DFT results

formula, space group, case, functional, result, expt.
BiSbTe3, "R3m, No. 160", under +4.5% shear between [11-20] and [1-100], SevenNet-0+D3(BJ) (machine-learned potential), strain energy 3.136 meV per atom; shear stress component 0.678 GPa, -
corundum (alumina), -, -, GW (G0W0@PBE), calculated bandgap energy 8.8 eV, "band gap = 8.8 eV (α, direct)"
HfNb2N3, "P4/mmm, No. 123", at p = 6 GPa, AM05, volume 11 Å^3/atom, -
InGa2Al3N6, "Cm, No. 8", under biaxial strain of +2.4% in the (010) plane, GGA-PBE, lattice parameter a 12.21 angstrom; cell length b 3.180 angstrom; cell parameter along the c axis 7.843 angstrom; crystallographic density D_x 4.734 g/cm^3; nearest-neighbor distance averaged over all atoms 1.952 angstrom; smallest first-neighbour distance of gallium 1.963 angstrom, -